{"compound": "hafnium cobalt phosphide HfCoP", "space_group": "#62", "method": "r²SCAN", "density [g cm⁻³]": 11.10, "cohesive energy (E_coh) [eV/atom]": 5.92, "DOS at the Fermi level [per eV per atom]": 0.11}
{"compound": "CuCdBS3", "space_group": "Cc", "method": "HSEsol", "volume [Å^3/atom]": 16.8}
{"compound": "Ra2CrF6", "space_group": "I4/mmm", "method": "r2SCAN+U", "volume [Å^3/atom]": 16.4}
{"compound": "Sr2N", "space_group": "P-3m1", "method": "r2SCAN+rVV10", "formation energy [eV/atom]": -0.72}
{"compound": "K4Mn2SiAs4", "space_group": "#121", "method": "r2SCAN+rVV10", "net spin moment [μB/atom]": 0.00}
{"compound": "Cs2BeCo2Se4", "space_group": "P42/nnm", "method": "r²SCAN", "maximum atomic magnetic moment μ_max [Bohr magnetons]": 2.28, "net magnetization [T]": 0.00, "energy of the lowest non-ferromagnetic order relative to the ferromagnetic state [meV per magnetic atom]": -113}
{"compound": "Li2SiO3", "space_group": "Cc", "method": "r2SCAN0", "formation energy [eV/atom]": -2.75, "measured": "Li2SiO3 (Cmc21): formation enthalpy = -1649.5 kJ/mol (single crystal, 298.15 K)"}
{"compound": "Nb7Si2O11", "space_group": "#164", "method": "r²SCAN", "centre of gravity of the occupied O p-orbital PDOS [eV]": -7.36}
{"compound": "Fe2VSi", "space_group": "Fm-3m", "system": "no spin", "method": "GGA-PBE", "formation energy [eV/atom]": -0.46}
{"compound": "cobalt iron sulfide CoFe2S6", "space_group": "#58", "method": "r2SCAN+rVV10", "density [g cm⁻³]": 4.91, "cohesive energy (E_coh) [eV/atom]": 4.22, "DOS at the Fermi level [per eV per atom]": 0.274}
{"compound": "NiGaO(AsO4)", "space_group": "#15", "method": "HSE", "theoretical Eg (direct) [eV]": 3.80, "density [g cm⁻³]": 5.15}
{"compound": "barium aluminum oxide", "space_group": "#146", "method": "r²SCAN", "formation energy [eV/atom]": -3.26, "measured": "BaAl2O4 (hexagonal, P63): formation enthalpy = -2324.2 kJ/mol (298 K)"}
{"compound": "nickel manganese sulfide NiMn3S6", "space_group": "#12", "method": "r²SCAN", "density [g cm⁻³]": 4.02, "decomposition energy (negative if stable) [meV atom⁻¹]": 46, "cohesive energy (E_coh) [eV/atom]": 3.97, "DOS at the Fermi level [per eV per atom]": 0.23}
{"compound": "LaAcNiO4", "space_group": "Cmc21", "method": "r²SCAN", "formation energy [eV/atom]": -2.63}
{"compound": "YPI", "space_group": "#14", "method": "rVV10", "volume [Å^3/atom]": 31.3}
{"compound": "(SCl2)(POCl3)", "space_group": "#11", "method": "r2SCAN+D4", "volume [Å^3/atom]": 26.1}